Formula & Symmetry & Functional & Remark & Excess enthalpy over a mechanical mixture of F-43m BeTe and F-43m BeS [meV/atom] \\
\hline
ordered BeTe0.25S0.75 & P-43m & AM05 & doubtful: it includes the strain energy of another functional's geometry & 83.99 \\
ordered BeTe0.75S0.25 & P-43m & DFT (LDA) & doubtful: it includes the strain energy of another functional's geometry & 65.88 \\